Calculated properties

Ti diffusion along the [1-210] symmetric tilt boundary with a (20-21) boundary plane in hcp Ru by DFT (PBEsol) (remark: the same calculation in r2SCAN missed its lab check) -> segregation energy from its most stable site in bulk Ru (negative if bound) -0.50 eV